- Ag3Te [C2/m]: LDA mean density of states in a window of roughly ±0.4 eV centred on E_F 0.231 states/eV per atom
- IrCu7 [Fm-3m], neutral copper-on-iridium antisite (Cu_{Ir}), 32-site supercell: PBEsol mean density of states in a window of roughly ±0.4 eV centred on E_F 0.440 states/eV per atom
- VFePt2 [P4/mmm], neutral vanadium vacancy (Vac_{V}), 32-site supercell: PBEsol (remark: doubtful) mean density of states in a window of roughly ±0.4 eV centred on E_F 0.765 states/eV per atom, degree of spin polarisation around E_F -71.95 %, net spin magnetisation per cell 11.57 μB, largest on-site spin moment 2.643 μB
- CuNi2TeO6 [R3], aluminum-on-copper substitution (Al_{Cu}), substituted fraction x = 1/4: SOGGA11 mean density of states in a window of roughly ±0.4 eV centred on E_F 0.495 states/eV per atom, degree of spin polarisation around E_F -5.73 %, net spin magnetisation per cell 0.132 μB, largest on-site spin moment 1.473 μB
- MnRhSi [Pnma]: PBEsol mean density of states in a window of roughly ±0.4 eV centred on E_F 0.587 states/eV per atom, degree of spin polarisation around E_F -27.28 %, largest on-site spin moment 3.217 μB
- Fe13Co3 [P4/mmm]: LDA mean density of states in a window of roughly ±0.4 eV centred on E_F 0.913 states/eV per atom, degree of spin polarisation around E_F 4.68 %, largest on-site spin moment 2.436 μB
- Au3Ag9Sn4 [P3m1]: r2SCAN+SOC mean density of states in a window of roughly ±0.4 eV centred on E_F 0.332 states/eV per atom
- CuTeSe [P213]: LDA mean density of states in a window of roughly ±0.4 eV centred on E_F 0.608 states/eV per atom
- delta-Pd2Al3 [P-3m1], Ca substituting for Pd, 1 in 18: MVS mean density of states in a window of roughly ±0.4 eV centred on E_F 0.231 states/eV per atom
- CaRhGe3 [I4mm], cadmium-on-calcium substitution (Cd_{Ca}), substituted fraction x = 1/5: HISS mean density of states in a window of roughly ±0.4 eV centred on E_F 0.284 states/eV per atom
- V [Im-3m], Ti substituting for V, 12.5% Ti: BLYP mean density of states in a window of roughly ±0.4 eV centred on E_F 1.851 states/eV per atom
- TiWRh3Co3 [P-4m2]: TM mean density of states in a window of roughly ±0.4 eV centred on E_F 0.778 states/eV per atom
- KV3Sb5 [P6/mmm], neutral antimony vacancy (Vac_{Sb}) (6-fold site), 27-site supercell: optB88-vdW mean density of states in a window of roughly ±0.4 eV centred on E_F 0.646 states/eV per atom
- Ti4IrCo [P4/mmm], magnesium-on-titanium substitution (Mg_{Ti}) (next to 4 Co, 1 Ir and 9 Ti), substituted fraction x = 1/16: PBEsol mean density of states in a window of roughly ±0.4 eV centred on E_F 0.940 states/eV per atom, degree of spin polarisation around E_F -0.17 %, net spin magnetisation per cell 0.424 μB, largest on-site spin moment 0.152 μB
- AlB2-type MgB2: WC mean density of states in a window of roughly ±0.4 eV centred on E_F 0.229 states/eV per atom
- Hf12ZrAl3 [P4/mmm], neutral hafnium-on-aluminum antisite (Hf_{Al}) (site 2 of 2), 32-site supercell: PBEsol mean density of states in a window of roughly ±0.4 eV centred on E_F 1.044 states/eV per atom